thulium-doped tetragonal HfO₂ (space group P42/nmc) with Tm on 6.25% of its cation sites and compensating vacancies on 1.56% of its O sites, no applied stress, one SQS realization with cell contents Hf₃₀Tm₂O₆₃
functional: r2SCAN+rVV10
average AIM (Bader) charge of Tm: 2.23 e
average AIM (Bader) charge of Hf: 2.74 e
average AIM (Bader) charge of O: -1.37 e

Tm-doped m-Hf₀.₅Zr₀.₅O₂ (P21/c), 6.25 cat% Tm, with 1.56% compensating O vacancies, no applied stress, one SQS realization with cell contents Hf₁₅Zr₁₅Tm₂O₆₃
functional: r2SCAN+rVV10
average AIM (Bader) charge of Tm: 2.21 e
average AIM (Bader) charge of Hf: 2.72 e
average AIM (Bader) charge of Zr: 2.68 e
average AIM (Bader) charge of O: -1.36 e